Calculated properties

Q: What does scalar-relativistic LDA give for an isolated pair of neutral Zn and Bi atoms (lowest electronic state found, classical scattering by the repulsive part of the potential, by centre-of-mass energy) (remark: not checked against measurements)?
A: The momentum-transfer cross section (at 100 eV) is 4.78 Å², the momentum-transfer cross section (at 300 eV) is 3.12 Å², the momentum-transfer cross section (at 1000 eV) is 1.78 Å² and the momentum-transfer cross section (at 3000 eV) is 0.981 Å².

Task: estimate the scalar-relativistic MP2 result for an isolated Se⁰–Rb⁰ atom pair (vs. Ecm, classical scattering on the repulsive part of V(r), lowest state found) (remark: not checked against measurements).
Answer: momentum-transfer cross section (at 100 eV) 4.68 Å², momentum-transfer cross section (at 300 eV) 2.81 Å², momentum-transfer cross section (at 1000 eV) 1.47 Å² and momentum-transfer cross section (at 3000 eV) 0.775 Å²